Simulation summary

[ωB97X-D3(BJ)] complex of RhH3 with AlH2Cl formed when RhH2Cl and AlH3 exchange ligands in the gas phase, singlet: rhodium–chlorine distance for the bond that the reaction cleaves = 3.82 Å, rhodium-chlorine bond order from Mayer analysis for the bond that the reaction breaks = 0.02, aluminum–hydrogen distance for the bond that the reaction cleaves = 2.14 Å, aluminum-hydrogen bond order from Mayer analysis for the bond that the reaction breaks = 0.15, rhodium–hydrogen distance for the bond that the reaction forms = 1.52 Å, Rh-H Mayer bond order (bond formed by the reaction) = 0.81
[ωB97X-D3(BJ)] ligand redistribution RhCl3(g) + In(CH3)3(g) → Rh(CH3)Cl2(g) + In(CH3)2Cl(g) (remark: a ground state's spin is unsure): length of the reacting Rh–Cl bond in the first reactant = 2.16 Å, Mayer bond order in reactant 1 of the Rh–Cl bond involved in the reaction = 1.09, Hirshfeld atomic charge on rhodium in reactant 1 = 0.47 e
[ωB97X-D3(BJ)] protonolysis reaction RhCl3 + (CH3)2NNH2 → Rh(CH3N(CH3)NH)Cl2 + HCl in the gas phase (remark: a ground state's spin is unsure): length of the reacting Rh–Cl bond in the first reactant = 2.16 Å, Mayer bond order in reactant 1 of the Rh–Cl bond involved in the reaction = 1.09, Hirshfeld atomic charge on rhodium in reactant 1 = 0.47 e